Compound  Case  Functional  Remark  Lowest segregation energy, referenced to a substitutional site in bulk Ru (negative values favour segregation) [eV]
hcp-Ru STGB (112̄3)[11̄00] with P solute  one solute atom per 0.83 nm²  RPBE  the same calculation in r2SCAN missed its lab check  -1.61